First-principles data

## Ge7Si [P3m1], +1% biaxial strain in the (0001) plane
Tersoff (force field) results
V/N: 22.6 Å3/atom

## ZrSeTe, two-dimensional structure, +3% in-plane biaxial strain
PBEsol results
DOS within ~0.2 eV of E$_{F}$: 0.151 states/eV per atom
energy relative to the unstrained structure: 12.62 meV per atom
mean in-plane 2D stress (positive = tensile): 1.729 N/m

## rhombohedral LuGa$_{2}$AlS$_{6}$ [No. 146]
r²SCAN+rVV10 results
m$_{e}$*: 0.41 mₑ

## InScMn2O6 [P-3m1], -1.2% biaxial strain in the (0001) plane
PET-OMat-S (machine-learned potential) results
V/N: 11.7 Å3/atom

## rhombohedral manganic oxide [No. 167], ferromagnetically ordered
revPBE+U results
net magnetic moment μ: 1.60 μB per atom

## monoclinic InGa$_{2}$N$_{3}$ [No. 8], (001)-plane biaxial strain: -1.5%
PBEsol results
theoretical energy band gap: 0.71 eV

## trigonal BaSiCO [No. 156]
SevenNet-l3i5 (machine-learned potential) results
remark: without LO-TO splitting
top zone-centre optical mode: 1030 cm⁻¹

## ZnTiMoO6 [Cm]
LDA results
formation enthalpy: -2.51 eV atom⁻¹

## CdZnTi₂O₆ [R3], +1% biaxial strain in (0001), no Poisson relaxation
PBEsol results
m$_{e}$*: 3.20 mₑ

## RhCo3Si4 [R3]
GFN1-xTB (tight binding) results
remark: without LO-TO splitting
top zone-centre optical mode: 391 cm⁻¹

## orthorhombic Hf$_{3}$ZrO$_{8}$ [No. 25]
MACE-MPA-0 (machine-learned potential) results
V/N: 11.4 Å3/atom

## monoclinic In$_{2}$B$_{3}$Al$_{3}$N$_{8}$ [No. 6]
PBE results
theoretical energy band gap: 0.84 eV

## BaPbSn2O6 [Pmm2]
SevenNet-0 (machine-learned potential) results
shear modulus (VRH average): 72.40 GPa
polycrystalline Young's modulus (Hill): 182.2 GPa

## orthorhombic RbScHf$_{2}$O$_{6}$ [No. 38], under 2.5 GPa
PBE results
theoretical energy band gap: 3.43 eV

## HfZr3O8 [R-3m]
MACE-MPA-0 (machine-learned potential) results
V/N: 11.3 Å3/atom

## orthorhombic LiAuO [No. 70]
PET-MAD-S 1.6 (machine-learned potential) results
V/N: 12.9 Å3/atom

## tetragonal Cu$_{2}$Mn$_{2}$PAs [No. 99]
PBEsol results
lattice constant a: 3.487 Å
lattice parameter c: 6.235 Å
mass per unit volume: 7.512 g/cm3
⟨d$_{NN}$⟩: 2.319 Å

## tetragonal Sr$_{2}$ZrTiO$_{6}$ [No. 99]
r²SCAN+rVV10 results
E − E(P4/mmm): -2.13 meV per atom

## monoclinic Pb$_{2}$Ni$_{3}$F$_{10}$ [No. 12]
r²SCAN results
maximum local spin moment: 1.760 Bohr magnetons

## monoclinic Li$_{3}$V$_{3}$TiO$_{8}$ [No. 14]
r²SCAN results
net magnetic moment μ: 0.00 μB per atom

## rhombohedral chromic bromide [No. 148], (0001)-plane biaxial strain: -1%
r²SCAN+rVV10 results
m$_{e}$*: 1.84 mₑ

## hexagonal WHfS$_{2}$Se$_{2}$ [No. 187], cell parameters taken from WMoS$_{2}$Se$_{2}$
LDA (VWN) results
DOS within ~0.2 eV of E$_{F}$: 0.360 states/eV per atom

## hexagonal MnFeGe$_{2}$ [No. 191], (0001)-plane biaxial strain: +1%
PBE results
net magnetic moment μ: 0.74 μB per atom

## orthorhombic Hf$_{4}$Zr$_{3}$Mn [No. 25]
MACE-MPA-0 (machine-learned potential) results
V/N: 21.7 Å3/atom

## half-Heusler YAuSn
PBEsol results
shear modulus (VRH average): 44.65 GPa
polycrystalline Young's modulus (Hill): 115.1 GPa
C$_{11}$: 144.4 GPa
C$_{12}$: 64.51 GPa
C$_{44}$: 48.09 GPa
Poisson's ratio (Voigt–Reuss–Hill average): 0.289

## orthorhombic SnGeSi$_{2}$O$_{8}$ [No. 35], uniaxially strained by -2% along [100]
PBE results
theoretical energy band gap: 2.22 eV

## hexagonal zirconium(III) nitride [No. 194]
PBE+rVV10L results
DOS within ~0.2 eV of E$_{F}$: 0.272 states/eV per atom

## trigonal CoAl$_{2}$ [No. 164], ferromagnetically ordered
r²SCAN results
net magnetic moment μ: 0.29 μB per atom

## MnRuCo2Ge2 [P-3m1]
PBEsol results
DOS within ~0.2 eV of E$_{F}$: 0.448 states/eV per atom
spin polarisation in the vicinity of the Fermi level: 71.08 %
maximum local spin moment: 3.100 Bohr magnetons

## Al4TeSe2S [R3m]
LDA results
V/N: 24.8 Å3/atom

## orthorhombic Hf$_{3}$Nb$_{5}$N$_{8}$ [No. 42]
WC results
remark: doubtful: the average over energy may be far from the value at the Fermi level itself, and can even change the other way
DOS within ~0.4 eV of E$_{F}$: 0.333 states/eV per atom

## monoclinic TaNbN$_{2}$ [No. 12], uniaxially strained by -1.6% along [100]
PBE results
DOS within ~0.2 eV of E$_{F}$: 0.357 states/eV per atom
energy relative to the unstrained structure: 2.528 meV per atom
uniaxial stress σ (positive in tension): -4.615 GPa